Simulation summary

Formula; Space group; Functional; Mixing energy relative to CaCO₃ and ZnCO₃ in the R3̄c structure [meV atom⁻¹]
CaZnC₂O₆; R3̄; PET-OMAD-S (machine-learned potential); 0.343